DFT results

crystal  space group  case  theory  remark  result
tetragonal Nb₄N₃  I4/mmm  B bound to the Nb vacancy, lowest-energy Nb site, B coordinated by 5 Nb  PBEsol on rescaled r²SCAN geometries  not checked against measurements; a site further from the vacancy may bind it more  interstitial B–vacancy binding energy without zero-point correction (positive = attractive) -0.11 eV; energy released when the vacancy captures an interstitial B atom (positive if exothermic, with r²SCAN zero-point correction) -0.10 eV
hexagonal Ti₅Si₃ (pentatitanium trisilicide)  P6₃/mcm  B bound to the Si vacancy, B in 9-fold Ti coordination  RPBE on rescaled r²SCAN geometries  not checked against measurements  interstitial B–vacancy binding energy without zero-point correction (positive = attractive) 1.53 eV; energy released when the vacancy captures an interstitial B atom (positive if exothermic, with r²SCAN zero-point correction) 1.56 eV
hexagonal MoP (molybdenum phosphide)  P-6m2  B bound to the Mo vacancy, B with 3 P and 3 Mo neighbors  PBEsol on rescaled r²SCAN geometries  not checked against measurements  interstitial B–vacancy binding energy without zero-point correction (positive = attractive) 0.75 eV; energy released when the vacancy captures an interstitial B atom (positive if exothermic, with r²SCAN zero-point correction) 0.75 eV
tetragonal Ta₄N₅  I4/m  B bound to the N vacancy, most stable of the nonequivalent N vacancy sites, B neighboring 5 Ta  r2SCAN  not checked against measurements  interstitial B–vacancy binding energy without zero-point correction (positive = attractive) 3.75 eV; E_bind(B_i–vacancy) incl. ZPE (attraction positive) 3.77 eV